TASK on r²SCAN geometries predicts that InAlP2 (P-4m2) with Te on 6.25% of the P sites (1.4×10²¹ cm⁻³) (ordered alloy, periodic array of neutral dopants, at the undoped r2SCAN lattice, no spin-orbit coupling) (remark: not checked against measurements; the sampled k-points may miss some valleys) has a Fermi level above the conduction band edge (undoped host with as many electrons in jellium) of 0.306 eV.

LAK on r²SCAN geometries predicts that ZnSe (F-43m) at 6.25% I occupancy of the Se site (1.4×10²¹ I atoms per cm³) (neutral dopants arranged periodically, fixed undoped r2SCAN cell, without spin-orbit interaction) (remark: not checked against measurements; the sampled k-points may miss some valleys) has a Fermi level above the conduction band edge (undoped host with as many electrons in jellium) of 1.235 eV.

HSE06 on r²SCAN+rVV10 geometries predicts that γ-InSe (R3m) with Cl on 3.12% of the Se sites (5.3×10²⁰ cm⁻³) (bulk layered crystal, periodic array of neutral dopants, site beside 3 In (in its layer's upper half, along z), at the undoped r2SCAN+rVV10 lattice, no spin-orbit coupling) (remark: not checked against measurements) has a Fermi level above the conduction band edge (undoped host with as many electrons in rigid bands) of 0.804 eV and a density of states at the Fermi level (undoped host with as many electrons in rigid bands) of 4.6e+21 per eV per cm³.

r²SCAN gives GaP (F-43m) with Se on 1.56% of the P sites (3.9×10²⁰ cm⁻³) (periodic array of neutral dopants, at the undoped r2SCAN lattice, no spin-orbit coupling) (remark: not checked against measurements) a Fermi level above the conduction band edge (undoped host with as many electrons in rigid bands) of 0.141 eV and a density of states at the Fermi level (undoped host with as many electrons in rigid bands) of 4.3e+21 per eV per cm³.

TASK on r²SCAN+rVV10 geometries gives Br_S-doped HfS₂ (P-3m1) at 1.04% site fraction, 3.1×10²⁰ Br/cm³ (bulk layered structure, periodically repeated neutral impurities, r2SCAN+rVV10 lattice of the pure host, spin-orbit coupling not included) (remark: not checked against measurements) a Fermi level above the conduction band edge (undoped host with as many electrons in jellium) of 0.074 eV.

TASK on r²SCAN geometries gives substitutionally In-doped MgZnO₂ (Pmc21, 12.5% of Mg sites, 2.6×10²¹ cm⁻³) (ordered alloy, periodic dopants in charge state q = 0, undoped lattice parameters from r2SCAN, w/o SOC) (remark: not checked against measurements; the Fermi level is uncertain) a Fermi level above the conduction band edge of 1.242 eV.

HSE06 on r²SCAN geometries predicts that antimony-doped GeO₂ in the rutile (P42/mnm) structure (Sb on 4.17% of Ge sites, 1.5×10²¹ Sb atoms per cm³) (neutral dopants arranged periodically, fixed undoped r2SCAN cell, without spin-orbit interaction) (remark: not checked against measurements) has a Fermi level above the conduction band edge (undoped host with as many electrons in jellium) of 1.353 eV.

r²SCAN gives S-substituted AlP (F-43m, 1.56% S occupancy on the P site, 3.8×10²⁰ cm⁻³) (neutral dopants arranged periodically, fixed undoped r2SCAN cell, without spin-orbit interaction) (remark: not checked against measurements) a Fermi level above the conduction band edge of 0.228 eV.